Calculations on monoclinic Ti2W4Al3C3 (C2/c, monoclinic) with r2SCAN yield a calculated band gap of 0.00 eV.